amorphous 4:1:1 indium-gallium-zinc oxide, O atom (bonded to 3 In and 1 Zn; 3.29 Å from the defect) at an O vacancy with one H 2.5 Å away (charge -1; as H on metal; the missing O was bonded to 4 In; the metals nearest to the vacant site are In at 1.9 Å, In at 2.0 Å, In at 2.0 Å, In at 2.4 Å and In at 3.7 Å) by HSE06 on r2SCAN geometries (remark: such values missed their lab check; a learned potential made the glass; the structure isn't a minimum in HSE06; it may ionize in a larger cell; metals trap two of the electrons, and in HSE06 such forms are almost never as stable as charge +1; includes a lasting rearrangement of the glass) → ¹⁷O NMR quadrupolar coupling parameter C_Q 3.10 MHz